Calculated properties

InMoO3 in R3c (start: HSE06) was studied in spin-polarised G0W0@HSE06 (with r²SCAN+U's spin-orbit coupling added), where its HSE06+G0W0 band gap with spin-orbit coupling equals 1.84 eV, its conduction-band-edge exchange splitting ΔE_ex (G₀W₀/HSE06 + SOC) equals 0.00 eV and its HSE06+G0W0+SOC energy of the lowest empty d level relative to the conduction band minimum equals 1.74 eV. TiN2O6 in P1 was studied in r²SCAN+U+rVV10, where its computed direct gap E_g^dir equals 1.93 eV. Within r2SCAN meta-GGA, Sr2AlSbO5 in P4/nmm is found to have a volume per atom of 16.1 Å³ per atom. Fe3PdSb4 in P6_3/mmc was studied in GGA-PBEsol (remark: the magnetic order is undecided), where its net magnetic moment μ equals 0.00 μB/atom. Within r²SCAN+U, Al2RuVO6 in R32 is found to have a volume per atom of 9.3 Å³ per atom. Within r2SCAN meta-GGA, Mn3InAl5 in P4/nmm is found to have a density of 4.95 g/cc, a decomposition energy (negative if stable) of 26 meV atom⁻¹, a crystal binding energy relative to isolated atoms of 3.56 eV/atom and a DOS at the Fermi level of 0.43 per eV per atom. Ni9N in P4/mmm was studied in r2SCAN meta-GGA, where its E_form equals 0.06 eV/atom. Ba2CuZrN3 in Pnma was studied in r2SCAN meta-GGA, where its volume per atom equals 21.3 Å³ per atom. Ba3Fe2ZrTi2Ge2N6 in P4/nmm was studied in GGA-PBEsol, where its E_form equals -1.08 eV/atom. Within r²SCAN+rVV10, Zn4PF5 in P-4m2 is found to have a volume per atom of 13.9 Å³ per atom. Within r2SCAN meta-GGA, ScMo2N3 in P3m1 is found to have a volume per atom of 10.4 Å³ per atom. C15 NbCo2 in Fd-3m (double counting: fixed, bands: r2scan, kelvin: 600) was studied in r²SCAN+DMFT at 600 K with a fixed double counting, where its magnetic-ion character at the poorer band edge in DMFT, set to 0 if gapless or if a wide band determines the gap equals 0.00 %. GaAlS3 in Cc was studied in G0W0@r²SCAN, where its computed minimum direct gap minus fundamental gap from G0W0, excluding exciton binding equals 0.02 eV. CoInF7 in Cm was studied in r²SCAN+U+rVV10, where its density equals 4.26 g/cc and its decomposition energy (negative if stable) equals 18 meV atom⁻¹. Within r²SCAN+rVV10, BiCl in P-3m1 is found to have an E_form of -0.56 eV/atom. As measured, BiCl (phase not stated) has a formation enthalpy of -131 kJ/mol (298 K). Sn2F in Cmmm (no spin) was studied in r²SCAN+rVV10, where its density equals 5.36 g/cc, its crystal binding energy relative to isolated atoms equals 3.71 eV/atom and its DOS at the Fermi level equals 0.003 per eV per atom.